First-principles data

crystal	symmetry	theory	volume [Å³ per atom]
HfTaW4C4	#10	PBEsol	11.9